DFT results

[optB88-vdW on rev-vdW-DF2 geometries] bare Ru(10-10), ordered monolayer of the phosphonic acid C8H19O3P (R-PO(OH)2 → RPO3H* + ½ H2, R = octyl), 4.36 molecules per nm², 1 per cell (remark: this kind of calculation missed its lab check; such changes were mostly too negative; noisy by about 0.05 eV): work function change upon coating = -1.53 eV